trigonal Sr<sub>2</sub>Pd<sub>6</sub>Ge<sub>3</sub> [P31m, No. 157], Zr-on-Sr substitution (ZrSr), 1 in 6 | PBEsol | density of states within about 0.4 eV of the Fermi level 0.517 states/eV per atom
orthorhombic IrCuB [Fdd2, No. 43], neutral vacancy on the Cu sublattice (VCu), 24-atom cell, from the pure elements | PET-OMat-S (machine-learned potential) | defect formation energy 0.81 eV
Mg2Pt3Si [R-3m], Ca substituting for Mg, 1 in 8 | PBEsol | substitution energy -0.48 eV
VWPt6 [P-6m2], neutral hydrogen interstitial, simulation box of 24 atoms | HISS | density of states within about 0.4 eV of the Fermi level 0.300 states/eV per atom
triclinic La<sub>2</sub>BiO<sub>5</sub> [P1, No. 1], neutral O self-interstitial (O<sub>i</sub>), 32-atom cell | optB88-vdW | calculated widest gap near the Fermi level 1.277 eV | calculated gap between filled and empty levels 1.277 eV
tetragonal Nb<sub>2</sub>Rh<sub>9</sub>Zn [P4/mmm, No. 123], neutral Zn on the Nb site (ZnNb), 48-atom cell | r2SCAN | mean outward shift of the defect site's first shell of neighbours -0.007 Å | largest shift of a host atom 0.041 Å
orthorhombic Ti<sub>2</sub>ZnGe<sub>3</sub> [Amm2, No. 38] | PET-OMat-S (machine-learned potential) | volume 16.0 Å³ per atom
VOF [Pnma], (001) surface, 10.3 Å film | PBEsol | largest spin moment on one atom 1.634 μB
Nb10Ge7 [P-31m], (11-20) surface, 7.8 Å film | HSE12s (remark: doubtful: it includes the strain energy of another functional's geometry) | surface energy 2.35 J/m²
hexagonal SrCaPd<sub>4</sub>In<sub>2</sub> [P-6m2, No. 187], neutral vacancy on the Pd sublattice (VPd) (11-fold site), 32-atom cell | PBEsol | density of states within about 0.4 eV of the Fermi level 0.469 states/eV per atom
rhombohedral Nb<sub>2</sub>Mo<sub>3</sub> [R-3m, No. 166], neutral vacancy on the Nb sublattice (VNb), 35-atom cell | PBEsol | density of states within about 0.4 eV of the Fermi level 0.687 states/eV per atom
trigonal MgCdZn<sub>6</sub>O<sub>8</sub> [P3m1, No. 156], neutral vacancy on the Zn sublattice (VZn) (site 2 of 2), 32-atom cell | DD-RSH-CAM | calculated gap between filled and empty levels 1.988 eV | net spin moment of the cell 2 μB | largest spin moment on one atom 0.783 μB
Y2Sc5GaN8 [C222], neutral N interstitial, 32-atom cell, from the pure elements | r2SCAN+D3(BJ) | defect formation energy 1.49 eV
rhombohedral InGa<sub>2</sub>BAs<sub>4</sub> [R3m, No. 160], Hg-on-In substitution (HgIn), 1 in 4 | HSE06 | density of states within about 0.4 eV of the Fermi level 0.076 states/eV per atom
orthorhombic In<sub>2</sub>NbPO<sub>8</sub> [Amm2, No. 38] | HSE06 | lattice constant a 6.773 Å | lattice constant b 5.717 Å | lattice constant c 8.368 Å | density 4.935 g/cm³ | mean distance to the nearest neighbour 1.743 Å | mean distance from P to its 4 nearest neighbours 1.547 Å
SrMgAgSn2 [I-4m2] | PET-OMAD-S (machine-learned potential) (remark: without LO-TO splitting) | top optical phonon 235 cm⁻¹
trigonal lutetium oxysulphide [P-3m1, No. 164], neutral vacancy on the S sublattice (VS), 30-atom cell, from the pure elements | MACE-MPA-0 (machine-learned potential) | defect formation energy 3.62 eV
zircon-type scandium orthovanadate, Au-on-Sc substitution (Au<sub>Sc</sub>), 1 in 6 | optPBE-vdW (remark: doubtful: it includes the strain energy of another functional's geometry) | substitution energy 11.33 eV
monoclinic Hf<sub>7</sub>TiC<sub>6</sub>N<sub>2</sub> [Cm, No. 8], neutral C on the N site (CN) (site 2 of 2), 32-atom cell | WC | density of states within about 0.4 eV of the Fermi level 0.151 states/eV per atom
tetragonal ScGe<sub>2</sub>TaO<sub>8</sub> [I-4, No. 82], Nb-on-Ta substitution (NbTa), 1 in 4 | r2SCAN | substitution energy 0.77 eV
monoclinic Ga<sub>7</sub>P<sub>2</sub>As<sub>2</sub>Sb<sub>3</sub> [Cm, No. 8], neutral Sb on the P site (SbP) (site 2 of 2), 28-atom cell, from the pure elements | r2SCAN | defect formation energy 0.58 eV
rhombohedral Zr<sub>4</sub>NbN<sub>5</sub> [R-3m, No. 166] | r2SCAN | density of states within about 0.4 eV of the Fermi level 0.333 states/eV per atom
orthorhombic ScSCl [Pmmn, No. 59], 2D slab, 3 layers | r2SCAN+D3(BJ) | ionization potential 7.05 eV
Y6Zn5Sn [Immm], neutral Y vacancy (next to 2 Sn, 6 Y and 6 Zn), 24-atom cell | PBEsol | density of states within about 0.4 eV of the Fermi level 0.825 states/eV per atom